| Crystal | Case | Method | Remark | Energy of molecular adsorption, with negative values meaning bound [eV] |
|---|---|---|---|---|
| amorphous SiO2 surface with an OH density of 4.1 nm⁻² | pyrrole adsorbed, 1.45 nm² cell | rev-vdW-DF2//r²SCAN+rVV10 | not checked against measurements; one patch of a glass that a learned potential made; the reference surface relaxed to a lower form; the slab has a lower form | -0.86 |
| amorphous Si3N4 with 4.3 NH2 and 4.3 NH per nm² | tetrakis(dimethylamido)hafnium adsorbed on a full inhibitor layer of hexafluoroacetylacetone (enol) (bound by Hhfac + NH2* → C5HO2F6* + NH3; 1.7 per nm²), less one molecule per cell,, 1.16 nm² cell | HSE06-D3(BJ)//r²SCAN+rVV10 | not checked against measurements; one patch of a glass that a learned potential made; the slab has a lower form | -1.06 |
| bare (0001) face of ruthenium | tricarbonyl(trimethylenemethane)ruthenium adsorbed on a full inhibitor layer of pivalic acid (bound by tBuCOOH → C5H9O2* + ½ H2; 3.8 per nm²), 1.57 nm² cell | r²SCAN+rVV10 | not checked against measurements | -0.62 |
| bare W(110) | H2 adsorbed on a full inhibitor layer of hexafluoroacetylacetone (enol) (bound by Hhfac → C5HO2F6* + ½ H2; 2.0 per nm²), 1.48 nm² cell | rev-vdW-DF2//r²SCAN+rVV10 | r2SCAN+rVV10 missed its lab check on layers' densities and losses; the adsorbed molecule has a nearly broken bond | -0.50 |